Within GGA-PBEsol, B4NP2As (space group No. 8) (remark: doubtful: the gap is so narrow that the bands may be inverted) is found to have a m_e* of 0.37 m_e.

Within r²SCAN, Mg3GeC2N6 (space group C2/m) is found to have a m_e* of 0.67 m_e.